Simulation summary

- FePtPdNi [Pmmm], -3.6% biaxial strain in the (001) plane: DFT (PBE) (remark: doubtful) energy relative to the unstrained cell 33.09 meV/atom
- ordered In0.5Al0.5P0.5As0.5 [Pmm2], applied [100]–[001] shear of +4.5%: PET-MAD-S 1.6 (machine-learned potential) energy relative to the unstrained cell 7.320 meV/atom, shear stress 2.138 GPa
- CuZr [Cm], biaxially strained by +2.4% in the (100) plane, cell otherwise fixed: MACE-MPA-0 (machine-learned potential) energy relative to the unstrained cell 13.87 meV/atom, mean in-plane stress, positive in tension 4.993 GPa
- ordered Hf0.25Ti0.75Si [Pm], +0.75% equibiaxial strain in (001): PET-OMAD-S (machine-learned potential) energy relative to the unstrained cell 1.414 meV/atom, mean in-plane stress, positive in tension 1.990 GPa
- copper zinc tin selenide [I-42m], biaxially strained by +2.4% in the (001) plane, cell otherwise fixed: r2SCAN meta-GGA energy relative to the unstrained cell 10.58 meV/atom, mean in-plane stress, positive in tension 2.985 GPa
- barium boride [Pm-3m], -1.5% equibiaxial strain in (111): revPBE+D3(BJ) energy relative to the unstrained cell 5.342 meV/atom, mean in-plane stress, positive in tension -5.371 GPa
- δ-tungsten mononitride [P-6m2], -2.25% equibiaxial strain in (0001): PET-OMAD-S (machine-learned potential) energy relative to the unstrained cell 17.45 meV/atom, mean in-plane stress, positive in tension -13.08 GPa
- ordered Cd0.5Zn0.5S [P3m1], uniaxial ε_[0001] = +2%, ε_⊥ = 0: Stillinger-Weber (force field) energy relative to the unstrained cell 3.306 meV/atom, uniaxial stress, positive in tension 2.263 GPa
- ordered NbMoS2.5Se1.5 [P3m1], +1.6% equibiaxial strain in (0001): PBE+D3(BJ) energy relative to the unstrained cell 6.516 meV/atom, mean in-plane stress, positive in tension 3.588 GPa
- ordered In0.75Ga0.25P0.25As0.75 [R3m], +3% uniaxial deformation along [11-20]: GFN1-xTB (tight binding) energy relative to the unstrained cell 3.396 meV/atom, uniaxial stress, positive in tension 1.411 GPa
- ordered GeSe0.75Te0.25 [Pm], -2.4% equibiaxial strain in (001): rev-vdW-DF2 energy relative to the unstrained cell 9.020 meV/atom, mean in-plane stress, positive in tension -2.486 GPa
- ZB indium monophosphide, +0.5% equibiaxial strain in (001): DFT (PBE) energy relative to the unstrained cell 0.340 meV/atom, mean in-plane stress, positive in tension 0.417 GPa
- ordered Cd0.5Hg0.5S [P3m1], +2% uniaxial deformation along [0001]: Stillinger-Weber (force field) energy relative to the unstrained cell 2.928 meV/atom, uniaxial stress, positive in tension 1.887 GPa
- W3GeSi5 [Imm2], applied [100]–[001] shear of +0.75%: MACE-MPA-0 (machine-learned potential) energy relative to the unstrained cell 0.419 meV/atom, shear stress 1.302 GPa
- Fe2Co3Ni3 [P4mm], -1.5% uniaxial deformation along [110]: PET-OMat-S (machine-learned potential) energy relative to the unstrained cell 1.988 meV/atom, uniaxial stress, positive in tension -3.983 GPa
- Cd3Hg2Zn2Te7 [R3m], +1.5% equibiaxial strain in (0001): DFT (PBE) energy relative to the unstrained cell 2.947 meV/atom, mean in-plane stress, positive in tension 0.972 GPa